First-principles data

crystal, space group, case, method, result, measured
ScMn3Rh3P4, P-6m2, -, DFT (r2SCAN), density ρ 6.96 g/cm³; formation energy ΔEcp relative to the most competing phases 14 meV/atom; cohesive energy Ec 4.87 eV/atom; D(EF) 0.14 per eV per atom, -
Na3BiZn2O6, C2/m, -, DFT (r2SCAN), density ρ 6.04 g/cm³; formation energy ΔEcp relative to the most competing phases 0 meV/atom; cohesive energy Ec 3.67 eV/atom, -
Sr3AsP2, P-62m, -, r2SCAN+rVV10, density ρ 3.82 g/cm³; formation energy ΔEcp relative to the most competing phases 10 meV/atom; cohesive energy Ec 3.93 eV/atom, -
V3Zn, Cmmm, -, DFT (PBEsol), density ρ 6.95 g/cm³; formation energy ΔEcp relative to the most competing phases 5 meV/atom; D(EF) 0.88 per eV per atom, -
KAuO2, Pmmm, -, DFT (r2SCAN), density ρ 7.01 g/cm³; formation energy ΔEcp relative to the most competing phases 7 meV/atom; cohesive energy Ec 3.37 eV/atom, density = 7.06 g/cm³ (X-ray powder diffraction)
Cr3Si-type Ti3Pt, -, spin-restricted, DFT (r2SCAN), density ρ 8.88 g/cm³; cohesive energy Ec 5.62 eV/atom; D(EF) 1.178 per eV per atom, -
PtAsP, P213, -, DFT (r2SCAN), density ρ 9.90 g/cm³; formation energy ΔEcp relative to the most competing phases 17 meV/atom; cohesive energy Ec 4.65 eV/atom, -
double perovskite Sr2MnMoO6, P21/c, -, r2SCAN+U, density ρ 5.46 g/cm³; formation energy ΔEcp relative to the most competing phases -14 meV/atom, "Sr2MnMoO6 ((NH4)3FeF6 type, Fm-3m): density = 5.516 g/cm³ (X-ray density)"